Calculated properties

1. hydroxylated m-ZrO₂(-111) with 4.5 bridging OH/nm², reaction [C6H5N]H* + Zr(NMe2)4 → [C6H5N]Zr(NMe2)3* + HNMe2 (Zr(NMe2)4 = tetrakis(dimethylamido)zirconium) at a full inhibitor layer of aniline (bound by aniline + OH* → C6H6N* + H2O; 2.3 per nm²), less one molecule per cell,, 1.33 nm² cell: optB88-vdW//r2SCAN+rVV10 (remark: not checked against measurements) transition-state energy (relative to the separated reactants) -0.84 eV, activation barrier (from the adsorbed state) 1.24 eV, reaction energy (from the separated reactants to the adsorbed products) -2.03 eV, reaction energy (from the separated reactants to the separated products) -2.36 eV
2. OH-terminated amorphous HfO₂ (6.7 OH nm⁻²), reaction Si(nPr)Cl3 → Si(nPr)Cl2* + Cl* (Si(nPr)Cl3 = trichloro(propyl)silane), 1.19 nm² cell: ωB97M-V//r2SCAN+rVV10 (remark: r2SCAN+rVV10 missed its lab check on barriers; a lower path may exist; one patch of a glass that a learned potential made; other bonds change too) transition-state energy (relative to the separated reactants) -0.47 eV
3. OH-terminated amorphous Al₂O₃ (7.2 OH nm⁻²), reaction O-H* + MoCl5 → O-MoCl4* + HCl at a full inhibitor layer of pinacolborane (bound by HBpin + H* → BC6H12O2* + H2; 2.7 per nm²), less one molecule per cell,, 1.11 nm² cell: r2SCAN+rVV10 (remark: not checked against measurements; one patch of a glass that a learned potential made; the slab has a lower form) transition-state energy (relative to the separated reactants) -0.29 eV, activation barrier (from the adsorbed state) 1.11 eV, shift of the transition-state energy by the inhibitor (inhibited less uninhibited surface, each at its best site) 1.02 eV, reaction energy (from the separated reactants to the adsorbed products) -1.13 eV, reaction energy (from the separated reactants to the separated products) -1.35 eV
4. hydroxyl-covered wurtzite ZnO(0001) (bridging OH coverage 5.6 nm⁻²), reaction SiMe3(NMe2) → SiMe3* + NMe2* (SiMe3(NMe2) = (dimethylamino)trimethylsilane), 1.08 nm² cell: rev-vdW-DF2//r2SCAN+rVV10 (remark: r2SCAN+rVV10 missed its lab check on barriers; a lower path may exist; an unconfirmed saddle; the polar slab has an unscreened field; the saddle may be that of another motion) transition-state energy (relative to the separated reactants) -0.06 eV
5. amorphous Si₃N₄ surface with 4.3 NH₂ nm⁻² and 4.3 NH nm⁻², reaction N-H* + Hf(NMe2)4 → N-Hf(NMe2)3* + HNMe2 (Hf(NMe2)4 = tetrakis(dimethylamido)hafnium) at a full inhibitor layer of 1,2-ethanedithiol (bound by ethanedithiol + NH2* → C2H5S2* + NH3; 3.4 per nm²), 1.16 nm² cell: rev-vdW-DF2//r2SCAN+rVV10 (remark: not checked against measurements; an unconfirmed saddle; its edge-sharing tetrahedra may be unusually reactive; one patch of a glass that a learned potential made; the reference layer relaxed to a lower form; the slab has a lower form) transition-state energy (relative to the separated reactants) 1.49 eV, activation barrier (from the adsorbed state) 2.20 eV, shift of the transition-state energy by the inhibitor (inhibited less uninhibited surface, each at its best site) 2.12 eV
6. bare W(110), reaction MoCl5 → MoCl4* + Cl* at a full inhibitor layer of phenol (bound by phenol → C6H5O* + ½ H2; 2.7 per nm²), 1.48 nm² cell: optB88-vdW//r2SCAN+rVV10 (remark: not checked against measurements; a higher saddle may lie on the way; the inhibitors move aside, over an unknown barrier) transition-state energy (relative to the separated reactants) -0.35 eV, activation barrier (from the adsorbed state) 1.55 eV, shift of the transition-state energy by the inhibitor (inhibited less uninhibited surface, each at its best site) 5.65 eV
7. clean (0001) facet of Ru, reaction [C4H10Si]* + Ru(tmm)(CO)3 → [C4H10Si]Ru(tmm)(CO)2* + CO (Ru(tmm)(CO)3 = tricarbonyl(trimethylenemethane)ruthenium) at a full inhibitor layer of butylsilane (bound by SiH3(nBu) → SiC4H10* + H2; 6.3 per nm²), less one molecule per cell,, 1.57 nm² cell: rev-vdW-DF2//r2SCAN+rVV10 (remark: not checked against measurements; a structure isn't fully relaxed; from a constrained structure, not a true saddle; the reference layer relaxed to a lower form) transition-state energy (relative to the separated reactants) 6.48 eV, activation barrier (from the adsorbed state) 6.85 eV
8. bare Cu(111), reaction Hf(NMe2)4 → C8H23HfN4* + H* (by C-H scission; Hf(NMe2)4 = tetrakis(dimethylamido)hafnium) at a full inhibitor layer of butyltrihydroxysilane (bound by Si(nBu)(OH)3 → SiC4H11O3* + ½ H2; 5.4 per nm²), 1.48 nm² cell: r2SCAN+rVV10 (remark: not checked against measurements; a surface atom is drawn up, over an unknown barrier; from a constrained structure, not a true saddle; the reference layer relaxed to a lower form) transition-state energy (relative to the separated reactants) 2.70 eV, activation barrier (from the adsorbed state) 3.26 eV
9. native cobalt oxide, modelled as wurtzite CoO(0001) with 5.7 bridging OH/nm², reaction Ru(tmm)(CO)3 → Ru(tmm)(CO)2* + CO (Ru(tmm)(CO)3 = tricarbonyl(trimethylenemethane)ruthenium) at a full inhibitor layer of 3-hexyne (bound by hexyne + H* → C6H11*; 2.8 per nm²), 1.40 nm² cell: r2SCAN+rVV10 (remark: not checked against measurements; from a constrained structure, not a true saddle) transition-state energy (relative to the separated reactants) 3.92 eV, activation barrier (from the adsorbed state) 4.32 eV, shift of the transition-state energy by the inhibitor (inhibited less uninhibited surface, each at its best site) 3.23 eV
10. OH-terminated amorphous TiO₂ (4.1 OH nm⁻²), reaction Mo(C6H6)2 → Mo(C6H6)* + C6H6, 1.46 nm² cell: rev-vdW-DF2//r2SCAN+rVV10 (remark: r2SCAN+rVV10 missed its lab check on barriers; a lower path may exist; a spin crossing wasn't calculated; a structure isn't fully relaxed; one patch of a glass that a learned potential made; the saddle covers only part of the step; the saddle may be that of another motion) transition-state energy (relative to the separated reactants) 0.09 eV
11. clean (0001) facet of Co, reaction MoCl5 → MoCl4* + Cl* at a full inhibitor layer of butanal (bound by butanal → C4H7O* + ½ H2; 6.1 per nm²), 1.47 nm² cell: r2SCAN+rVV10 (remark: not checked against measurements; an unconfirmed saddle; the inhibitors move aside, over an unknown barrier) transition-state energy (relative to the separated reactants) 0.87 eV
12. OH-terminated amorphous SiO₂ (4.1 OH nm⁻²), reaction O-H* + HfCl4 → O-HfCl3* + HCl at a full inhibitor layer of phenol (bound by phenol + OH* → C6H5O* + H2O; 4.1 per nm²), less one molecule per cell,, 1.45 nm² cell: ωB97M-V//r2SCAN+rVV10 (remark: not checked against measurements; one patch of a glass that a learned potential made; the slab has a lower form) transition-state energy (relative to the separated reactants) 0.47 eV, activation barrier (from the adsorbed state) 1.16 eV, shift of the transition-state energy by the inhibitor (inhibited less uninhibited surface, each at its best site) 1.18 eV, reaction energy (from the separated reactants to the adsorbed products) -0.15 eV, reaction energy (from the separated reactants to the separated products) -0.10 eV
13. OH-terminated amorphous Ta₂O₅ (4.7 OH nm⁻²), reaction O-H* + MoCl5 → O-MoCl4* + HCl at a full inhibitor layer of trimethoxy(propyl)silane (bound by Si(nPr)(OMe)3 + H* → SiC5H13O2* + CH4O; 1.6 per nm²), less one molecule per cell,, 1.27 nm² cell: r2SCAN+rVV10 (remark: not checked against measurements; one patch of a glass that a learned potential made; the slab has a lower form) transition-state energy (relative to the separated reactants) -0.91 eV, activation barrier (from the adsorbed state) 0.50 eV, shift of the transition-state energy by the inhibitor (inhibited less uninhibited surface, each at its best site) 1.24 eV, reaction energy (from the separated reactants to the adsorbed products) -1.45 eV, reaction energy (from the separated reactants to the separated products) -1.21 eV
14. amorphous InGaZnO4 with 6.9 OH per nm², reaction [C6H6N]* + Ru(tmm)(CO)3 → [C6H6N]Ru(tmm)(CO)2* + CO (Ru(tmm)(CO)3 = tricarbonyl(trimethylenemethane)ruthenium) at a full inhibitor layer of aniline (bound by aniline + OH* → C6H6N* + H2O; 4.3 per nm²), 1.16 nm² cell: optB88-vdW//r2SCAN+rVV10 (remark: not checked against measurements; from a constrained structure, not a true saddle; one patch of a glass that a learned potential made; the slab has a lower form) transition-state energy (relative to the separated reactants) 3.17 eV, activation barrier (from the adsorbed state) 3.90 eV
15. amorphous MoO₃ with 4.1 OH/nm² (model of the native oxide on Mo), reaction O-H* + Ru(EtCp)(dmpd) → O-Ru(dmpd)* + EtCpH (Ru(EtCp)(dmpd) = (2,4-dimethylpentadienyl)(ethylcyclopentadienyl)ruthenium), 1.46 nm² cell: r2SCAN+rVV10 (remark: this method missed its lab check on barriers; a spin crossing wasn't calculated; an approximate top, which may be no true saddle; its electronic state is in doubt; one patch of a glass that a learned potential made; the path was followed in a higher electronic state) transition-state energy (relative to the separated reactants) -0.21 eV
16. bare TiN(100) surface, reaction [C2H5S2]* + Ru(tmm)(CO)3 → [C2H5S2]Ru(tmm)(CO)2* + CO (Ru(tmm)(CO)3 = tricarbonyl(trimethylenemethane)ruthenium) at a full inhibitor layer of 1,2-ethanedithiol (bound by ethanedithiol → C2H5S2* + ½ H2; 3.4 per nm²), 1.78 nm² cell: rev-vdW-DF2//r2SCAN+rVV10 (remark: not checked against measurements; an unconfirmed saddle; its electronic state is in doubt; the reference layer relaxed to a lower form) transition-state energy (relative to the separated reactants) 1.23 eV, activation barrier (from the adsorbed state) 1.61 eV
17. clean (111) facet of Rh, reaction Ru(EtCp)2 → C14H17Ru* + H* (by C-H scission; Ru(EtCp)2 = bis(ethylcyclopentadienyl)ruthenium) at a full inhibitor layer of butanethiol (bound by BuSH → C4H9S* + ½ H2; 7.0 per nm²), 0.99 nm² cell: r2SCAN+rVV10 (remark: not checked against measurements; a surface atom is drawn up, over an unknown barrier; from a constrained structure, not a true saddle; r2SCAN+rVV10's magnetism here may be an artefact) transition-state energy (relative to the separated reactants) 4.84 eV, activation barrier (from the adsorbed state) 5.45 eV, shift of the transition-state energy by the inhibitor (inhibited less uninhibited surface, each at its best site) 6.69 eV
18. bare TaN(100), cubic phase, distorted, reaction [C6H5N]H* + Hf(NMe2)4 → [C6H5N]Hf(NMe2)3* + HNMe2 (Hf(NMe2)4 = tetrakis(dimethylamido)hafnium) at a full inhibitor layer of aniline (bound by aniline → C6H6N* + ½ H2; 3.9 per nm²), 1.54 nm² cell: rev-vdW-DF2//r2SCAN+rVV10 (remark: not checked against measurements; from a constrained structure, not a true saddle; its electronic state is in doubt; the ideal slab's distortion is peculiar to this cell) transition-state energy (relative to the separated reactants) 3.96 eV, activation barrier (from the adsorbed state) 4.61 eV
19. clean (110) facet of Mo, reaction [C6H13S]* + MoCl5 → Cl* + [C6H13S]MoCl4* at a full inhibitor layer of hexanethiol (bound by HexSH → C6H13S* + ½ H2; 5.9 per nm²), less one molecule per cell,, 1.54 nm² cell: optB88-vdW//r2SCAN+rVV10 (remark: not checked against measurements; the reference layer relaxed to a lower form; the top may be a constrained point on the way into the layer) transition-state energy (relative to the separated reactants) -0.64 eV
20. bare NiAl(110) surface, reaction Ru(tmm)(CO)3 → C7H5O3Ru* + H* (by C-H scission; Ru(tmm)(CO)3 = tricarbonyl(trimethylenemethane)ruthenium), 0.92 nm² cell: r2SCAN+rVV10 (remark: this method missed its lab check on barriers; a higher saddle may lie on the way) transition-state energy (relative to the separated reactants) -0.88 eV
21. bare C54-TiSi2(001), reaction Hf(NMe2)4 → Hf(NMe2)3* + NMe2* (Hf(NMe2)4 = tetrakis(dimethylamido)hafnium) at a full inhibitor layer of ethanol (bound by EtOH → C2H5O* + H*; 5.1 per nm²), 1.57 nm² cell: r2SCAN+rVV10 (remark: not checked against measurements; from a constrained structure, not a true saddle; the inhibitors move aside, over an unknown barrier; the slab has a lower form) transition-state energy (relative to the separated reactants) 1.94 eV, activation barrier (from the adsorbed state) 2.56 eV, shift of the transition-state energy by the inhibitor (inhibited less uninhibited surface, each at its best site) 4.76 eV
22. hydroxylated rutile SnO2(110), with 4.7 terminal OH and 4.7 bridging OH per nm², reaction O-H* + Ru(EtCp)2 → O-Ru(EtCp)* + EtCpH (Ru(EtCp)2 = bis(ethylcyclopentadienyl)ruthenium), 1.29 nm² cell: rev-vdW-DF2//r2SCAN+rVV10 (remark: r2SCAN+rVV10 missed its lab check on barriers; sensitive to the slab's thickness) transition-state energy (relative to the separated reactants) 1.24 eV